DFT results

* Ca2O8Ti3 (C2/m): DFT-HSE06 κL along a at 300 K (HSE06, BTE) 3.03 W/m-K, b-axis lattice thermal conductivity at 300 K (HSE06, phonon BTE) 3.23 W/m-K, lattice thermal cond. κ_latt ∥ c (T = 300 K, HSE06, Boltzmann eq.) 3.64 W/m-K, cutoff MFP giving half of the total lattice thermal conductivity at 300 K by the BTE with the HSE06 hybrid functional 20.4 nm, κL,avg (300 K, isotopically pure, BTE, HSE06) 3.27 W/m-K, four-phonon scattering fraction for heat-carrying phonons at 300 K (BTE, HSE06) 20.5 %
* P2O5 (Fdd2): DFT-HSE06 κL along a at 300 K (HSE06, BTE) 5.34 W/m-K, b-axis lattice thermal conductivity at 300 K (HSE06, phonon BTE) 3.26 W/m-K, lattice thermal cond. κ_latt ∥ c (T = 300 K, HSE06, Boltzmann eq.) 2.65 W/m-K, cutoff MFP giving half of the total lattice thermal conductivity at 300 K by the BTE with the HSE06 hybrid functional 6.2 nm, κL,avg (300 K, isotopically pure, BTE, HSE06) 3.75 W/m-K, four-phonon scattering fraction for heat-carrying phonons at 300 K (BTE, HSE06) 31.2 %
* FeGe2LiO6 (C2/c): DFT-HSE06 (remark: without scattering by spins) κL along a at 300 K (HSE06, BTE) 4.45 W/m-K, b-axis lattice thermal conductivity at 300 K (HSE06, phonon BTE) 4.26 W/m-K, lattice thermal cond. κ_latt ∥ c (T = 300 K, HSE06, Boltzmann eq.) 7.20 W/m-K, κL,avg (300 K, isotopically pure, BTE, HSE06) 5.55 W/m-K, lattice contribution to the thermal conductivity at 300 K, maximum over all directions (Boltzmann transport, HSE06) 7.95 W/m-K
* calcite-type CMgO3: DFT-HSE06 κL along a at 300 K (HSE06, BTE) 15.32 W/m-K, b-axis lattice thermal conductivity at 300 K (HSE06, phonon BTE) 15.32 W/m-K, lattice thermal cond. κ_latt ∥ c (T = 300 K, HSE06, Boltzmann eq.) 14.97 W/m-K, cutoff MFP giving half of the total lattice thermal conductivity at 300 K by the BTE with the HSE06 hybrid functional 18.5 nm, κL,avg (300 K, isotopically pure, BTE, HSE06) 15.58 W/m-K, four-phonon scattering fraction for heat-carrying phonons at 300 K (BTE, HSE06) 13.9 % [experimental value: thermal conductivity = 5.84 W/(m K) (magnesite, 293 K), thermal conductivity = 5.83 W/(m K) (magnesite)]
* CdCu2O4 (I41/a): DFT-HSE06 κL along a at 300 K (HSE06, BTE) 6.08 W/m-K, b-axis lattice thermal conductivity at 300 K (HSE06, phonon BTE) 6.08 W/m-K, lattice thermal cond. κ_latt ∥ c (T = 300 K, HSE06, Boltzmann eq.) 8.98 W/m-K, cutoff MFP giving half of the total lattice thermal conductivity at 300 K by the BTE with the HSE06 hybrid functional 32.3 nm, κL,avg (300 K, isotopically pure, BTE, HSE06) 7.13 W/m-K, four-phonon scattering fraction for heat-carrying phonons at 300 K (BTE, HSE06) 7.3 %
* InGeTe (R-3m): HSE06+D3 (remark: without scattering by electrons, k-mesh untested) κL along a at 300 K (HSE06, BTE) 12.98 W/m-K, b-axis lattice thermal conductivity at 300 K (HSE06, phonon BTE) 12.98 W/m-K, lattice thermal cond. κ_latt ∥ c (T = 300 K, HSE06, Boltzmann eq.) 3.15 W/m-K, lattice contribution to the thermal conductivity at 300 K, maximum over all directions (Boltzmann transport, HSE06) 12.98 W/m-K, κL,avg (300 K, isotopically pure, BTE, HSE06) 10.24 W/m-K
* Au3GeP7 (P21/m): DFT-HSE06 (remark: without scattering by electrons; metallic, and in good metals electrons carry most of the heat; the lattice part leaves out scattering by electrons, so may be too high) κL along a at 300 K (HSE06, BTE) 1.79 W/m-K, b-axis lattice thermal conductivity at 300 K (HSE06, phonon BTE) 1.34 W/m-K, lattice thermal cond. κ_latt ∥ c (T = 300 K, HSE06, Boltzmann eq.) 1.50 W/m-K, κL,avg (300 K, isotopically pure, BTE, HSE06) 1.60 W/m-K, lattice contribution to the thermal conductivity at 300 K, maximum over all directions (Boltzmann transport, HSE06) 2.01 W/m-K
* Al4GeO7 (Pmn21): DFT-HSE06 κL along a at 300 K (HSE06, BTE) 6.32 W/m-K, b-axis lattice thermal conductivity at 300 K (HSE06, phonon BTE) 9.19 W/m-K, lattice thermal cond. κ_latt ∥ c (T = 300 K, HSE06, Boltzmann eq.) 8.13 W/m-K, cutoff MFP giving half of the total lattice thermal conductivity at 300 K by the BTE with the HSE06 hybrid functional 52.7 nm, κL,avg (300 K, isotopically pure, BTE, HSE06) 7.97 W/m-K, four-phonon scattering fraction for heat-carrying phonons at 300 K (BTE, HSE06) 11.9 %
* KTmO2 (R-3m): DFT-HSE06 κL along a at 300 K (HSE06, BTE) 12.87 W/m-K, b-axis lattice thermal conductivity at 300 K (HSE06, phonon BTE) 12.87 W/m-K, lattice thermal cond. κ_latt ∥ c (T = 300 K, HSE06, Boltzmann eq.) 4.13 W/m-K, cutoff MFP giving half of the total lattice thermal conductivity at 300 K by the BTE with the HSE06 hybrid functional 33.8 nm, κL,avg (300 K, isotopically pure, BTE, HSE06) 10.02 W/m-K, four-phonon scattering fraction for heat-carrying phonons at 300 K (BTE, HSE06) 8.9 %
* brownmillerite-type Al2Ca2O5: DFT-HSE06 κL along a at 300 K (HSE06, BTE) 4.52 W/m-K, b-axis lattice thermal conductivity at 300 K (HSE06, phonon BTE) 5.29 W/m-K, lattice thermal cond. κ_latt ∥ c (T = 300 K, HSE06, Boltzmann eq.) 6.07 W/m-K, cutoff MFP giving half of the total lattice thermal conductivity at 300 K by the BTE with the HSE06 hybrid functional 30.8 nm, κL,avg (300 K, isotopically pure, BTE, HSE06) 5.30 W/m-K, four-phonon scattering fraction for heat-carrying phonons at 300 K (BTE, HSE06) 9.2 %
* cubic Na2O4W: DFT-HSE06 κL along a at 300 K (HSE06, BTE) 1.74 W/m-K, b-axis lattice thermal conductivity at 300 K (HSE06, phonon BTE) 1.74 W/m-K, lattice thermal cond. κ_latt ∥ c (T = 300 K, HSE06, Boltzmann eq.) 1.74 W/m-K, cutoff MFP giving half of the total lattice thermal conductivity at 300 K by the BTE with the HSE06 hybrid functional 8.5 nm, κL,avg (300 K, isotopically pure, BTE, HSE06) 1.77 W/m-K, four-phonon scattering fraction for heat-carrying phonons at 300 K (BTE, HSE06) 14.0 %
* wurtzite BP: DFT-HSE06 κL along a at 300 K (HSE06, BTE) 504.44 W/m-K, b-axis lattice thermal conductivity at 300 K (HSE06, phonon BTE) 504.44 W/m-K, lattice thermal cond. κ_latt ∥ c (T = 300 K, HSE06, Boltzmann eq.) 408.07 W/m-K, cutoff MFP giving half of the total lattice thermal conductivity at 300 K by the BTE with the HSE06 hybrid functional 721.9 nm, κL,avg (300 K, isotopically pure, BTE, HSE06) 519.77 W/m-K, four-phonon scattering fraction for heat-carrying phonons at 300 K (BTE, HSE06) 2.0 % [experimental value: BP (F-43m): thermal conductivity = 540 W/(m K), thermal conductivity = 490 W/(m K)]
* Mg2N2Sr (P-3m1): DFT-HSE06 κL along a at 300 K (HSE06, BTE) 12.12 W/m-K, b-axis lattice thermal conductivity at 300 K (HSE06, phonon BTE) 12.12 W/m-K, lattice thermal cond. κ_latt ∥ c (T = 300 K, HSE06, Boltzmann eq.) 8.01 W/m-K, cutoff MFP giving half of the total lattice thermal conductivity at 300 K by the BTE with the HSE06 hybrid functional 44.9 nm, κL,avg (300 K, isotopically pure, BTE, HSE06) 10.93 W/m-K, four-phonon scattering fraction for heat-carrying phonons at 300 K (BTE, HSE06) 6.1 %
* CuPt-ordered AlAs2Ga: DFT-HSE06 κL along a at 300 K (HSE06, BTE) 46.56 W/m-K, b-axis lattice thermal conductivity at 300 K (HSE06, phonon BTE) 46.56 W/m-K, lattice thermal cond. κ_latt ∥ c (T = 300 K, HSE06, Boltzmann eq.) 39.36 W/m-K, cutoff MFP giving half of the total lattice thermal conductivity at 300 K by the BTE with the HSE06 hybrid functional 209.5 nm, κL,avg (300 K, isotopically pure, BTE, HSE06) 44.99 W/m-K, four-phonon scattering fraction for heat-carrying phonons at 300 K (BTE, HSE06) 9.8 % [experimental value: Al0.5Ga0.5As (alloy, F-43m): thermal conductivity = 11 W/(m K) (alloy)]
* Li4O4Ti (Cmcm): DFT-HSE06 κL along a at 300 K (HSE06, BTE) 8.38 W/m-K, b-axis lattice thermal conductivity at 300 K (HSE06, phonon BTE) 7.53 W/m-K, lattice thermal cond. κ_latt ∥ c (T = 300 K, HSE06, Boltzmann eq.) 10.75 W/m-K, cutoff MFP giving half of the total lattice thermal conductivity at 300 K by the BTE with the HSE06 hybrid functional 24.6 nm, κL,avg (300 K, isotopically pure, BTE, HSE06) 8.97 W/m-K, four-phonon scattering fraction for heat-carrying phonons at 300 K (BTE, HSE06) 9.0 %
* K4O4Sn (P-1): DFT-HSE06 κL along a at 300 K (HSE06, BTE) 1.37 W/m-K, b-axis lattice thermal conductivity at 300 K (HSE06, phonon BTE) 1.27 W/m-K, lattice thermal cond. κ_latt ∥ c (T = 300 K, HSE06, Boltzmann eq.) 1.33 W/m-K, cutoff MFP giving half of the total lattice thermal conductivity at 300 K by the BTE with the HSE06 hybrid functional 11.4 nm, κL,avg (300 K, isotopically pure, BTE, HSE06) 1.32 W/m-K, four-phonon scattering fraction for heat-carrying phonons at 300 K (BTE, HSE06) 13.0 %
* LiCaBi (Pnma): DFT-HSE06 κL along a at 300 K (HSE06, BTE) 3.40 W/m-K, b-axis lattice thermal conductivity at 300 K (HSE06, phonon BTE) 3.28 W/m-K, lattice thermal cond. κ_latt ∥ c (T = 300 K, HSE06, Boltzmann eq.) 2.41 W/m-K, cutoff MFP giving half of the total lattice thermal conductivity at 300 K by the BTE with the HSE06 hybrid functional 44.2 nm, κL,avg (300 K, isotopically pure, BTE, HSE06) 3.06 W/m-K, four-phonon scattering fraction for heat-carrying phonons at 300 K (BTE, HSE06) 11.0 %
* Ag2BeSiTe4 (I-4): DFT-HSE06 κL along a at 300 K (HSE06, BTE) 1.95 W/m-K, b-axis lattice thermal conductivity at 300 K (HSE06, phonon BTE) 1.95 W/m-K, lattice thermal cond. κ_latt ∥ c (T = 300 K, HSE06, Boltzmann eq.) 1.68 W/m-K, cutoff MFP giving half of the total lattice thermal conductivity at 300 K by the BTE with the HSE06 hybrid functional 75.7 nm, κL,avg (300 K, isotopically pure, BTE, HSE06) 1.87 W/m-K, four-phonon scattering fraction for heat-carrying phonons at 300 K (BTE, HSE06) 17.6 %
* 8H-SZn: DFT-HSE06 κL along a at 300 K (HSE06, BTE) 31.70 W/m-K, b-axis lattice thermal conductivity at 300 K (HSE06, phonon BTE) 31.70 W/m-K, lattice thermal cond. κ_latt ∥ c (T = 300 K, HSE06, Boltzmann eq.) 23.70 W/m-K, cutoff MFP giving half of the total lattice thermal conductivity at 300 K by the BTE with the HSE06 hybrid functional 336.1 nm, κL,avg (300 K, isotopically pure, BTE, HSE06) 31.55 W/m-K, four-phonon scattering fraction for heat-carrying phonons at 300 K (BTE, HSE06) 16.1 % [experimental value: SZn (wurtzite, P63mc): thermal conductivity = 27 W/(m K) (in the basal plane); SZn (zincblende, F-43m): thermal conductivity = 26.5 W/(m K) (273 K)]
* wurtz-kesterite Cu2S4SiZn: DFT-HSE06 κL along a at 300 K (HSE06, BTE) 5.24 W/m-K, b-axis lattice thermal conductivity at 300 K (HSE06, phonon BTE) 4.71 W/m-K, lattice thermal cond. κ_latt ∥ c (T = 300 K, HSE06, Boltzmann eq.) 4.92 W/m-K, cutoff MFP giving half of the total lattice thermal conductivity at 300 K by the BTE with the HSE06 hybrid functional 155.3 nm, κL,avg (300 K, isotopically pure, BTE, HSE06) 4.92 W/m-K, four-phonon scattering fraction for heat-carrying phonons at 300 K (BTE, HSE06) 12.4 %
* Te3Y2 (Fddd): DFT-HSE06 κL along a at 300 K (HSE06, BTE) 2.42 W/m-K, b-axis lattice thermal conductivity at 300 K (HSE06, phonon BTE) 2.64 W/m-K, lattice thermal cond. κ_latt ∥ c (T = 300 K, HSE06, Boltzmann eq.) 2.43 W/m-K, cutoff MFP giving half of the total lattice thermal conductivity at 300 K by the BTE with the HSE06 hybrid functional 64.3 nm, κL,avg (300 K, isotopically pure, BTE, HSE06) 2.52 W/m-K, four-phonon scattering fraction for heat-carrying phonons at 300 K (BTE, HSE06) 5.7 %
* Cu2MgS4Si (I-42m): DFT-HSE06 κL along a at 300 K (HSE06, BTE) 5.71 W/m-K, b-axis lattice thermal conductivity at 300 K (HSE06, phonon BTE) 5.71 W/m-K, lattice thermal cond. κ_latt ∥ c (T = 300 K, HSE06, Boltzmann eq.) 4.65 W/m-K, cutoff MFP giving half of the total lattice thermal conductivity at 300 K by the BTE with the HSE06 hybrid functional 93.8 nm, κL,avg (300 K, isotopically pure, BTE, HSE06) 5.40 W/m-K, four-phonon scattering fraction for heat-carrying phonons at 300 K (BTE, HSE06) 15.4 %
* K2S3 (Cmc21): DFT-HSE06 κL along a at 300 K (HSE06, BTE) 0.70 W/m-K, b-axis lattice thermal conductivity at 300 K (HSE06, phonon BTE) 0.73 W/m-K, lattice thermal cond. κ_latt ∥ c (T = 300 K, HSE06, Boltzmann eq.) 0.59 W/m-K, cutoff MFP giving half of the total lattice thermal conductivity at 300 K by the BTE with the HSE06 hybrid functional 5.8 nm, κL,avg (300 K, isotopically pure, BTE, HSE06) 0.68 W/m-K, four-phonon scattering fraction for heat-carrying phonons at 300 K (BTE, HSE06) 17.4 %
* LiMnO4V (Cmcm): DFT-HSE06 (remark: without scattering by spins) κL along a at 300 K (HSE06, BTE) 4.89 W/m-K, b-axis lattice thermal conductivity at 300 K (HSE06, phonon BTE) 4.50 W/m-K, lattice thermal cond. κ_latt ∥ c (T = 300 K, HSE06, Boltzmann eq.) 5.61 W/m-K, κL,avg (300 K, isotopically pure, BTE, HSE06) 5.01 W/m-K, lattice contribution to the thermal conductivity at 300 K, maximum over all directions (Boltzmann transport, HSE06) 5.61 W/m-K
* AlInLi2Te4 (I-4): DFT-HSE06 κL along a at 300 K (HSE06, BTE) 4.64 W/m-K, b-axis lattice thermal conductivity at 300 K (HSE06, phonon BTE) 4.64 W/m-K, lattice thermal cond. κ_latt ∥ c (T = 300 K, HSE06, Boltzmann eq.) 6.48 W/m-K, cutoff MFP giving half of the total lattice thermal conductivity at 300 K by the BTE with the HSE06 hybrid functional 128.2 nm, κL,avg (300 K, isotopically pure, BTE, HSE06) 5.37 W/m-K, four-phonon scattering fraction for heat-carrying phonons at 300 K (BTE, HSE06) 15.4 %
* Ca2HfO4 (Pbam): DFT-HSE06 κL along a at 300 K (HSE06, BTE) 6.22 W/m-K, b-axis lattice thermal conductivity at 300 K (HSE06, phonon BTE) 5.82 W/m-K, lattice thermal cond. κ_latt ∥ c (T = 300 K, HSE06, Boltzmann eq.) 13.97 W/m-K, cutoff MFP giving half of the total lattice thermal conductivity at 300 K by the BTE with the HSE06 hybrid functional 23.3 nm, κL,avg (300 K, isotopically pure, BTE, HSE06) 8.74 W/m-K, four-phonon scattering fraction for heat-carrying phonons at 300 K (BTE, HSE06) 5.7 %
* Mg2B2O5 (P21/c): DFT-HSE06 κL along a at 300 K (HSE06, BTE) 7.61 W/m-K, b-axis lattice thermal conductivity at 300 K (HSE06, phonon BTE) 8.91 W/m-K, lattice thermal cond. κ_latt ∥ c (T = 300 K, HSE06, Boltzmann eq.) 5.93 W/m-K, cutoff MFP giving half of the total lattice thermal conductivity at 300 K by the BTE with the HSE06 hybrid functional 26.0 nm, κL,avg (300 K, isotopically pure, BTE, HSE06) 7.69 W/m-K, four-phonon scattering fraction for heat-carrying phonons at 300 K (BTE, HSE06) 8.9 %
* SSe3Zn4 (P-43m): DFT-HSE06 κL along a at 300 K (HSE06, BTE) 16.06 W/m-K, b-axis lattice thermal conductivity at 300 K (HSE06, phonon BTE) 16.06 W/m-K, lattice thermal cond. κ_latt ∥ c (T = 300 K, HSE06, Boltzmann eq.) 16.06 W/m-K, cutoff MFP giving half of the total lattice thermal conductivity at 300 K by the BTE with the HSE06 hybrid functional 194.4 nm, κL,avg (300 K, isotopically pure, BTE, HSE06) 16.76 W/m-K, four-phonon scattering fraction for heat-carrying phonons at 300 K (BTE, HSE06) 13.8 %
* tetragonal spinel Cr2CuO4: DFT-HSE06 (remark: without scattering by spins) κL along a at 300 K (HSE06, BTE) 7.66 W/m-K, b-axis lattice thermal conductivity at 300 K (HSE06, phonon BTE) 7.66 W/m-K, lattice thermal cond. κ_latt ∥ c (T = 300 K, HSE06, Boltzmann eq.) 6.08 W/m-K, κL,avg (300 K, isotopically pure, BTE, HSE06) 7.17 W/m-K, lattice contribution to the thermal conductivity at 300 K, maximum over all directions (Boltzmann transport, HSE06) 7.66 W/m-K
* O5TiY2 (Pnma): DFT-HSE06 κL along a at 300 K (HSE06, BTE) 2.91 W/m-K, b-axis lattice thermal conductivity at 300 K (HSE06, phonon BTE) 3.82 W/m-K, lattice thermal cond. κ_latt ∥ c (T = 300 K, HSE06, Boltzmann eq.) 2.15 W/m-K, cutoff MFP giving half of the total lattice thermal conductivity at 300 K by the BTE with the HSE06 hybrid functional 5.2 nm, κL,avg (300 K, isotopically pure, BTE, HSE06) 3.00 W/m-K, HSE06 four-phonon scattering fraction for heat-carrying modes at 300 K 13.1 %
* Mg6SeS5 (C2/m): DFT-HSE06 κL along a at 300 K (HSE06, BTE) 6.02 W/m-K, b-axis lattice thermal conductivity at 300 K (HSE06, phonon BTE) 5.66 W/m-K, lattice thermal cond. κ_latt ∥ c (T = 300 K, HSE06, Boltzmann eq.) 6.07 W/m-K, cutoff MFP giving half of the total lattice thermal conductivity at 300 K by the BTE with the HSE06 hybrid functional 38.2 nm, κL,avg (300 K, isotopically pure, BTE, HSE06) 5.91 W/m-K, four-phonon scattering fraction for heat-carrying phonons at 300 K (BTE, HSE06) 10.4 %
* grattarolaite (Fe3O7P) (R3m): DFT-HSE06 (remark: without scattering by spins) κL along a at 300 K (HSE06, BTE) 5.21 W/m-K, b-axis lattice thermal conductivity at 300 K (HSE06, phonon BTE) 5.21 W/m-K, lattice thermal cond. κ_latt ∥ c (T = 300 K, HSE06, Boltzmann eq.) 5.21 W/m-K, κL,avg (300 K, isotopically pure, BTE, HSE06) 5.22 W/m-K, lattice contribution to the thermal conductivity at 300 K, maximum over all directions (Boltzmann transport, HSE06) 5.21 W/m-K